Compound; System; Theory; Harmonic frequency of the highest-energy normal mode [1/cm]
[Fe(CH4N2O)(H2O)5]³⁺ complex in water; "octahedral, sextet, ligand bound by 1 carbonyl O; ligand, in any protonation state: urea"; B3LYP-D4/C-PCM with no outer waters; 3801
neutral complex [Pb(SO4)(H2O)3] in water; "distorted seesaw, singlet, ligand bound by 1 sulfuryl O; ligand, in any protonation state: sulfate"; B3LYP-D4/C-PCM with no outer waters; 3801